{"compound": "amorphous In-Zn-O with In:Zn = 2:1", "system": "O atom (bonded to 2 In and 2 Zn; 3.67 Å from the defect) at an O vacancy holding one H (charge +1; as H on metal; the missing O was bonded to 3 In and 1 Zn; nearest metals In at 2.3 Å, In at 2.4 Å, In at 2.4 Å, Zn at 2.7 Å and In at 2.9 Å)", "method": "r2SCAN meta-GGA", "remark": "not checked against measurements; a learned potential made the glass; the structure isn't a minimum in HSE06; includes a lasting rearrangement of the glass; without the cell's charged background, about 0.2 eV higher per unit of positive charge; with the core hole its sign may differ", "O 1s binding energy shift in the initial-state approximation, relative to the O mean in the pristine film [eV]": 0.23, "O 1s binding energy shift in the initial-state approximation, relative to the same atom without the defect [eV]": -0.04}
{"compound": "(101) surface of α-cristobalite SiO2 with 4.9 Q³ silanols/nm²", "system": "band of the O-H stretch of hydrogen-bonded OH bonded to Si (mixed with the antisymmetric C-H stretch of CH3 bonded to N; C-H stretch of CH3 bonded to N; the lower in wavenumber of 2 such; one mode per cell) at the reacting site after the step O-H* + Mo(NMe2)4 → O-Mo(NMe2)3* + HNMe2, cell area 1.6 nm²", "method": "rev-vdW-DF2", "remark": "the product may have lower forms", "average length of the bonds undergoing the stretching vibration [Å]": 1.014}
{"compound": "wurtzite ZnO", "space_group": "P63mc", "system": "Cu on Zn's site, charge +1, 2 unpaired electrons, no free-carrier scattering, 1e20 defects/cm³", "method": "PBEsol (partly with r2SCAN force constants) + T-matrix and Boltzmann transport", "remark": "the same calculation in r2SCAN missed its lab check on dopants that give free carriers; the defect's scattering is probably a little low; leaves out scattering by the defect's spin or reorientation; the change in the bonds probably reaches beyond the atoms calculated; from a small supercell, whose images affect the defect strongly; sensitive to a small gap between the defect's levels", "avg. phonon-defect relaxation rate 1/τ_def (f = 1.5 THz) [ns⁻¹]": 5.0, "avg. phonon-defect relaxation rate 1/τ_def (f = 2 THz) [ns⁻¹]": 22, "avg. phonon-defect relaxation rate 1/τ_def (f = 3 THz) [ns⁻¹]": 28, "avg. phonon-defect relaxation rate 1/τ_def (f = 4 THz) [ns⁻¹]": 22}
{"compound": "fluorine substituting for oxygen in amorphous indium gallium zinc oxide (In:Ga:Zn = 3:2:1)", "system": "charge state +1, F⁻ ion bound to In (2.21 Å) and In (2.23 Å)", "method": "r2SCAN meta-GGA", "remark": "a learned potential made the glass", "harmonic wavenumber of the highest localised defect vibration (host immobilised) [cm-1]": 332, "net charge on that F (Bader partitioning) [e]": -0.80}
{"compound": "GaN(10-10), with one F on each top Ga and one H on each top N", "system": "surface Ga atom (bonded to 3 N, and to Cl of the adsorbate; 1.6 Å below the adsorbate-free surface's top heavy atom) beside reacted SiMe3Cl (split into C3H9FSi (with F from the slab, with no bond to the surface) and Cl (on Ga)), adsorption density 1.01 nm⁻²", "method": "r2SCAN ΔSCF on r2SCAN+rVV10 geometries", "remark": "its lab check passed, but had no case like this; other products may be lower", "gallium 2p3/2 core-electron binding energy shift (ΔCEBE) from the same level in the substrate [eV]": 0.34, "Ga 2p3/2 core-level shift excluding final-state screening, relative to the same line of the substrate [eV]": 0.06, "final-state contribution to the Ga 2p3/2 core-level shift relative to the substrate peak [eV]": 0.28}
{"compound": "non-crystalline In–Ga–Zn oxide with [In]:[Ga]:[Zn] = 2:1:2", "system": "O atom (bonded to 1 In, 1 Ga and 2 Zn; 3.41 Å from the defect) at an O vacancy (charge 0; the missing O was bonded to 2 In and 1 Zn; nearest metals In at 1.9 Å, Zn at 2.3 Å, Zn at 2.6 Å, In at 2.7 Å and Zn at 3.2 Å)", "method": "HSE06 on r2SCAN geometries", "remark": "such values missed their lab check; a learned potential made the glass; it may ionize in a larger cell", "C_Q (e²qQ/h) of ¹⁷O [MHz]": 1.50}
{"compound": "gaseous SiH2MeCl", "system": "name: chloro(methyl)silane", "method": "binary-encounter-Bethe (BEB) theory on G0W0 levels//ωB97X-D3(BJ)", "remark": "this method missed its lab check", "peak value of the total electron ionisation cross-section Q_ion [Å²]": 10.5}
{"compound": "1T-HfS2", "space_group": "P-3m1", "system": "interstitial Ru", "method": "r2SCAN+rVV10 with HSE06 band edges", "remark": "a lower state may be missing; a charge may not be stable; such peaks were too low in GaN", "photoluminescence peak energy for radiative recombination of a valence-band hole with the defect in charge state +1 [eV]": 1.16}
{"compound": "polar Pca2₁ phase of HfO2 with 6.25 cat.% Sc and compensating vacancies on 1.56% of O sites", "system": "coherent with the (111) plane of the polar phase at +3% biaxial strain, in its own most stable orientation, one SQS supercell (Hf30Sc2O63)", "method": "HSE06 on r2SCAN+rVV10 geometries", "remark": "not checked against measurements", "ΔE vs. polar Pca21 film [meV per formula unit]": 0.0}
{"compound": "gaseous Mo(iPrCp)2H", "system": "name: hydridobis(isopropylcyclopentadienyl)molybdenum", "method": "G0W0@ωB97X-D3(BJ)//ωB97X-D3(BJ)", "remark": "not checked against measurements", "ionization energy of occupied level 25, counted from the highest, degenerate levels grouped [eV]": 22.2, "ionization energy of occupied level 26, counted from the highest, degenerate levels grouped [eV]": 25.0, "ionization energy of occupied level 27, counted from the highest, degenerate levels grouped [eV]": 26.7}
{"compound": "Sn-doped α-Ga2O3 (space group R-3c), 1.56% Sn on the Ga sublattice, 6.5×10²⁰ cm⁻³", "system": "non-SOC calculation, ordered array of neutral impurities, host at its undoped r2SCAN lattice constants", "method": "LAK on r2SCAN geometries", "remark": "the same calculation in HSE06 missed its lab check", "Drude effective mass in the c direction of the dopant-free host with the same number of electrons in rigid bands [m0]": 0.389, "optical effective mass normal to c of the undoped host at the same electron density in the rigid-band approximation [m0]": 0.371}
{"compound": "CoSi2 (cobalt disilicide)", "space_group": "Fm-3m, No. 225", "system": "palladium atom occupying a silicon lattice site, Δμ_i ≤ 0 and vacancy E_f ≥ 0 as the only bounds on the rich limits, no limits from other compounds", "method": "optB86b-vdW on r2SCAN geometries", "remark": "not checked against measurements", "dissolution energy of Pd from bulk Pd (Co-rich) [eV]": 0.53, "dissolution energy of Pd from bulk Pd (Si-rich) [eV]": 1.20}